First-principles data

| Compound | System | Method | Remark | ¹⁷O quadrupolar coupling constant C_Q [MHz] |
|---|---|---|---|---|
| amorphous Ga2O3 | O atom (bonded to 2 Ga; 3.08 Å from the defect) at an O vacancy (charge +2; the missing O was bonded to 4 Ga; nearest metals Ga at 2.1 Å, Ga at 2.2 Å, Ga at 2.3 Å, Ga at 2.4 Å and Ga at 3.3 Å) | LAK on r2SCAN geometries | such values missed their lab check; a learned potential made the glass | 4.54 |